| Crystal | Space group | Case | Functional | Remark | Result |
|---|---|---|---|---|---|
| elemental silicon | - | point defect Ag_{i}, defect charge of +1 | HSE06 hybrid DFT | - | distance from Ag to Si (the 4 nearest Si) 2.49 Å; stretching force constant between Ag and Si (the 4 nearest Si) 4.8 eV/Å²; distance from Ag to Si (the 5th to 10th nearest Si) 2.77 Å; stretching force constant between Ag and Si (the 5th to 10th nearest Si) 1.9 eV/Å² |
| N on O's site in amorphous In-Ga oxide (In:Ga = 1:2) | - | at an O site originally bonded to Ga at 1.78 Å, In at 2.05 Å, In at 2.12 Å | HISS | a learned potential made the glass; not checked against measurements, and a related check on crystals missed; one site in one model; includes a lasting rearrangement of the glass | transition level below conduction band (+1/-1) 1.75 eV; transition level above valence band (+1/-1) 2.04 eV |
| SiH4/F-covered AlN(0001), 3 F per 4 top Al | - | associative (non-dissociative) adsorption at 1.00 nm⁻² | HSE06-D3//r2SCAN+rVV10 | not checked against measurements; the slab has an unscreened polarization field; a bond of the surface opens | adsorption energy (negative if bound) -0.95 eV |
| the reaction cod* → cyclo[CCH2CH2CHCHCH2CH2CH]* + H* on Rh(211) | - | cod: 1,5-cyclooctadiene | harmonic transition-state theory on rev-vdW-DF2 | this method missed its lab check on barriers | log10 of the forward rate constant in s⁻¹ (200 °C) 9.7; log10 of the forward rate constant in s⁻¹ (300 °C) 10.2; log10 of the forward rate constant in s⁻¹ (400 °C) 10.6; log10 of the backward rate constant in s⁻¹ (300 °C, per site at unit coverages) 6.9; log10 of the reaction probability per collision from the gas (300 °C) 0.0 |
| gaseous PbMe2 | - | name: dimethyllead | binary-encounter-Bethe (BEB) theory on Hartree-Fock orbitals with an ωB97M-V threshold | not checked against measurements; too low, as an outer core shell is left out | electron-impact ionization rate coefficient (Maxwellian electrons, kT = 2 eV) 8.2e-16 m³/s; electron-impact ionization rate coefficient (Maxwellian electrons, kT = 3 eV) 4.6e-15 m³/s; electron-impact ionization rate coefficient (Maxwellian electrons, kT = 5 eV) 2.3e-14 m³/s; electron-impact ionization rate coefficient (Maxwellian electrons, kT = 10 eV) 9.4e-14 m³/s |
| RuAl | Pm-3m | C migration by the interstitial mechanism | RPBE on rescaled r2SCAN geometries | not checked against measurements | migration barrier for diffusion in three dimensions (without zero-point energy) 1.54 eV; migration barrier for diffusion in three dimensions (with zero-point energy from r2SCAN) 1.51 eV |
| interstitial N segregated to the (103)[010] STGB of C11b-structured WSi2 | - | 1 solute atom per 1.00 nm² | RPBE | not checked against measurements | Rice-Wang change in the work of separation per solute atom (negative if embrittling) (solute at its most stable site on either fracture surface) -2.83 eV |
| water-solvated GeH2(OH)-SGeH3 | - | initial state, bond at the dash not yet attacked | ωB97M-V/SMD//B3LYP-D4 | - | Ge-S Wiberg bond order (bond to the leaving group) 0.96; intrinsic atomic orbital charge on the central Ge 0.90 e; intrinsic atomic orbital charge on the leaving S -0.49 e; HOMO energy -9.343 eV; LUMO energy (may be a diffuse state) 0.879 eV |
| an α-In2Se3-type monolayer of In2Se3 | - | at -2% biaxial strain, uniform polarization reversal at fixed lattice, at the transition state | r2SCAN+rVV10 | not checked against measurements | shortest In-Se distance (In with 4 neighbors) 2.52 Å; longest In-Se distance (In with 4 neighbors) 2.64 Å; shortest In-Se distance (In with 6 neighbors) 2.62 Å; longest In-Se distance (In with 6 neighbors) 3.04 Å |
| amorphous Si3N4 with surface densities of 4.3 NH2 and 4.3 NH per nm² | - | reaction Ru(tmm)(CO)3 → Ru(tmm)(CO)2* + CO (Ru(tmm)(CO)3 = tricarbonyl(trimethylenemethane)ruthenium) at a full inhibitor layer of dichlorodimethylsilane (bound by SiMe2Cl2 + H* → SiC2H6Cl* + HCl; 2.6 per nm²), less one molecule per cell,, 10 Pa gas pressure, 1.16 nm² cell | transition-state theory on optB88-vdW//r2SCAN+rVV10 | not checked against measurements; an unconfirmed saddle; its edge-sharing tetrahedra may be unusually reactive; one patch of a glass that a learned potential made; the slab has a lower form; with estimated vibrations | Arrhenius activation energy of the reaction from the adsorbed state (250 °C) 1.78 eV; log10 of the rate constant of the reaction from the adsorbed state in s⁻¹ (250 °C) -3.7; log10 of the reverse rate constant in s⁻¹ (250 °C) 8.7; log10 of the reaction probability per collision (250 °C) -14.7 |
| first transition state in the aqueous cleavage of the Si-Si bond of SiH(SiH3)(OH)-SiH3 (a cluster model of silicon) by water (helped by H3PO4) | - | 3 further explicit waters, etchant at 1 mol/L, associative path; at this point: Si-O forms and H transfer | ωB97M-V/SMD//B3LYP-D4 | - | Si-Si Wiberg bond order (bond to the leaving group) 0.94; intrinsic atomic orbital charge on the central Si 0.81 e; intrinsic atomic orbital charge on the leaving Si 0.31 e; Si-O Wiberg bond order (forming bond) 0.33 |
| a 4-layer stack of H-MoTe2 in AbA BaB AbA BaB stacking | - | sites lettered from the bottom, anions in capitals | rev-vdW-DF2 with spin-orbit coupling | not checked against measurements | valence band maximum relative to the vacuum above (at Γ) -4.945 eV; share of the valence band maximum on layer 1 from the bottom 10 %; share of the valence band maximum on layer 2 from the bottom 40 %; share of the valence band maximum on layer 3 from the bottom 40 %; share of the valence band maximum on layer 4 from the bottom 10 %; conduction band minimum relative to the vacuum above (at 0.60 of the way from Γ to K) -4.161 eV |
| a-InGaO (In:Ga = 1:5) | - | O atom (bonded to 1 In and 2 Ga at 1.90 to 2.14 Å), quenched sample no. 1, free of defects | r2SCAN with semicore states | such values missed their lab check; a learned potential made the glass | quadrupole coupling C_Q of ¹⁷O 4.10 MHz |
| superlattice of alternating rutile TiO2 and SnO2 layers in the (001) orientation | - | alternating 2 and 1 cation layers, stress-free, space group P21/c | HSE06 on r2SCAN+rVV10 geometries | not checked against measurements; the rutile cell can't hold a distortion that may lower it | theoretical band gap 3.3 eV |
| *CH3CH2CH2CH2 → *CH3CH2CH2CH + *H over Ir(111) | - | - | RPBE//rev-vdW-DF2 | not checked against measurements | reaction energy (each species adsorbed separately) -0.15 eV |
| MeOH adsorbed on amorphous SiO2 with 4.1 OH per nm² | - | coverage 0.69 per nm², intact | RPA+rSE@PBEsol//r2SCAN+rVV10 | the same calculation in CCSD(T)-corrected RPA+rSE missed its lab check; one small patch, and a learned potential made the glass; the surface is metastable, as it has a lower form | adsorption energy (negative if bound) -0.86 eV |